Computed values

- Al4BPAs4 [Imm2]: PET-MAD-S 1.6 (machine-learned potential) VRH shear modulus G 50.95 GPa, polycrystalline Young's modulus (Hill) 125.7 GPa, Poisson's ratio (Voigt–Reuss–Hill average) 0.233, estimated Vickers hardness (empirical correlation) 7.693 GPa, polycrystalline longitudinal sound velocity 6.341 km s⁻¹, polycrystalline transverse sound velocity 3.740 km s⁻¹
- C12H18Cd2Cl4N6Te2 [P-1]: r2SCAN+D3(BJ) VRH shear modulus G 4.91 GPa, polycrystalline Young's modulus (Hill) 13.00 GPa, Poisson's ratio (Voigt–Reuss–Hill average) 0.323
- Cu3Ag6In2 [C2/m]: MACE-MPA-0 (machine-learned potential) VRH shear modulus G 19.64 GPa, polycrystalline Young's modulus (Hill) 54.57 GPa, Poisson's ratio (Voigt–Reuss–Hill average) 0.390, polycrystalline longitudinal sound velocity 3.394 km s⁻¹, polycrystalline transverse sound velocity 1.444 km s⁻¹, Debye temperature from elastic wave velocities 188.6 K
- CaRhCoP2 [I-4m2]: PET-OMat-S (machine-learned potential) VRH shear modulus G 65.09 GPa, polycrystalline Young's modulus (Hill) 163.6 GPa, elastic stiffness c11 198.3 GPa, elastic stiffness c12 55.29 GPa, elastic stiffness c13 80.17 GPa, elastic stiffness c33 178.8 GPa